Mg6S5Se [P3m1], (10-10) in-plane biaxial strain of +1% | SevenNet-0 (machine-learned potential) | strain energy: 1.254 meV per atom | average in-plane normal stress (+ tensile, − compressive): 0.846 GPa
ordered PtGe0.5Si0.5 [Pmc21], (001) in-plane biaxial strain of +1% | GGA-PBEsol | volume: 15.7 A^3/atom
MgSiN2 [R3m], (0001) in-plane biaxial strain of -1.5% | HSE06@PBE | calculated E_g: 3.00 eV; vs expt.: unstrained MgSiN2 (Pna21): band gap = 5.6 eV (X-ray emission and absorption)
Mg3ZnO4 [Imm2], +2% uniaxial strain along [100], other dimensions held | rSCAN | m_h* (harmonic average over directions): 1.972 m_0